Calculated properties

HfNbN2 (space group P-3m1) | DFT-r2SCAN | phonon-limited in-plane resistivity ρab at 300 K: 66.38 uOhm cm | c-axis electron-phonon resistivity at 300 K: 62.97 uOhm cm | e-ph coupling constant: 0.359 | electron mean free path at 300 K: 5.013 nm
BaRuIrAs2 (space group I-4m2) | DFT-r2SCAN | phonon-limited in-plane resistivity ρab at 300 K: 37.26 uOhm cm | c-axis electron-phonon resistivity at 300 K: 92.29 uOhm cm | e-ph coupling constant: 0.422 | electron mean free path at 300 K: 5.015 nm
SrLaCu2Sb2 (space group P-3m1) | DFT-r2SCAN | phonon-limited in-plane resistivity ρab at 300 K: 63.56 uOhm cm | c-axis electron-phonon resistivity at 300 K: 476.5 uOhm cm | e-ph coupling constant: 0.397 | electron mean free path at 300 K: 3.939 nm
ScZn2Ge (space group P4/mmm) | DFT-r2SCAN | phonon-limited in-plane resistivity ρab at 300 K: 9.217 uOhm cm | c-axis electron-phonon resistivity at 300 K: 12.11 uOhm cm | e-ph coupling constant: 0.295 | electron mean free path at 300 K: 13.70 nm